Calculated properties

r²SCAN on r²SCAN+rVV10 geometries run on m-Hf0.5Zr0.5O2 (010) slab in vacuum (P21/c, 6 cation layers), Hf and Zr in alternate planes, with 1 HCl taken up on each face per 27 Å² cell (remark: not checked against measurements; sensitive to the arrangement of H) finished: absolute electrostatic potential energy difference between the vacuum regions on either side of the slab = 0.04 eV
r²SCAN on r²SCAN+rVV10 geometries run on a free-standing (100) film of 6 cation layers cut from β (C2/m) Ga2O3, indexed on a 12.2 × 3.0 × 5.8 Å cell, 2×1 cell, with 4 H2O taken up on each face per 35 Å² cell (remark: not checked against measurements; some molecules are loosely bound and turn easily; sensitive to the arrangement of H) finished: absolute electrostatic potential energy difference between the vacuum regions on either side of the slab = 0.01 eV
LDA on r²SCAN+rVV10 geometries run on antipolar Pbca ZrO2 (100) slab in vacuum (6 cation layers), indexed on a 10.1 × 5.3 × 5.1 Å cell, with 1 HF taken up on each face per 27 Å² cell (remark: not checked against measurements; sensitive to the arrangement of H) finished: absolute electrostatic potential energy difference between the vacuum regions on either side of the slab = 0.02 eV
r²SCAN+rVV10 run on a free-standing (10-10) film of 6 cation layers cut from wurtzite (P63mc) GaN, 2×1 cell, with 5 H2O taken up on each face per 33 Å² cell (remark: not checked against measurements; some molecules are loosely bound and turn easily; sensitive to the arrangement of H) finished: absolute electrostatic potential energy difference between the vacuum regions on either side of the slab = 0.02 eV, ΔIP vs. bare film (bulk VBM reference, mean of both surfaces) = 0.92 eV
HSE06 on r²SCAN+rVV10 geometries run on T-phase (P42/nmc) HfO2 (101) film with 2 layers of metal ions and vacuum on both sides, indexed on a 3.6 × 3.6 × 5.2 Å cell, with 4 H2O taken up on each face per 45 Å² cell (remark: not checked against measurements; it may have no barrier to the lower form; sensitive to the arrangement of H; only metastable) finished: absolute electrostatic potential energy difference between the vacuum regions on either side of the slab = 0.00 eV, ΔIP vs. bare film (bulk VBM reference, mean of both surfaces) = -1.81 eV
r²SCAN on r²SCAN+rVV10 geometries run on self-supporting (101)-cut sheet of tetragonal anatase (I41/amd) TiO2 made up of 4 layers of cations, 2×1 cell, with 2 HF taken up on each face per 39 Å² cell (remark: not checked against measurements; sensitive to the arrangement of H) finished: absolute electrostatic potential energy difference between the vacuum regions on either side of the slab = 0.00 eV
r²SCAN on r²SCAN+rVV10 geometries run on isolated slab of 6 cation layers cleaved from bulk rutile SnO2 (P42/mnm) along the (101) plane, with 1 HCl taken up on each face per 27 Å² cell (remark: not checked against measurements; sensitive to the arrangement of H) finished: absolute electrostatic potential energy difference between the vacuum regions on either side of the slab = 0.00 eV